DFT results

formula & symmetry & system & theory & result \\
\hline
Mn$_4$GeS$_8$ & - & (001) slab, thickness t ≈ 14 Å (ordered-cell indices), O substitution at the outermost S sites & GGA-PBEsol & density of states within about 0.2 eV of the Fermi energy 0.317 states/eV per atom; spin polarisation in the vicinity of the Fermi level 24.99 %; maximum site-projected spin moment 3.357 μB \\
TaTi$_5$N$_6$ & C2/m & - & r²SCAN & lattice parameter a 5.221 Å; cell length b 9.050 Å; cell length c 5.222 Å \\